At the r²SCAN+rVV10 level, SnSb2Se5 in No. 1 shows a calculated least direct gap with spin-orbit coupling of 1.67 eV. According to r²SCAN, Mg2InSbN4 in No. 31 has a calculated least direct gap with spin-orbit coupling of 1.54 eV. At the r²SCAN level, Ca2Pt3O8 in No. 166 shows a calculated least direct gap with spin-orbit coupling of 1.65 eV. At the r²SCAN level, Li2TaNbO6 in P4mm shows a calculated least direct gap with spin-orbit coupling of 2.60 eV. According to r²SCAN+rVV10, Tl2SrO2 in No. 166 has a calculated least direct gap with spin-orbit coupling of 1.99 eV. According to r²SCAN+rVV10, BiInS2 in No. 156 has a calculated least direct gap with spin-orbit coupling of 0.86 eV. At the r²SCAN+rVV10 level, BeGaI3 in No. 40 shows a calculated least direct gap with spin-orbit coupling of 2.97 eV. At the r²SCAN+rVV10 level, SbSeI in No. 11 shows a calculated least direct gap with spin-orbit coupling of 1.21 eV. At the r²SCAN+rVV10 level, TlPbPO4 in No. 11 shows a calculated least direct gap with spin-orbit coupling of 3.53 eV.